Computed values

According to r2SCAN meta-GGA, cubic Laves phase V2Hf (remark: doubtful) has a density of states within about 0.4 eV of the Fermi level of 1.907 states/eV per atom.
According to DFT-LDA, a (0001) surface slab of AuMg3 (~8 Å thick, outermost Mg replaced by Hg) has a work function of 4.5 eV.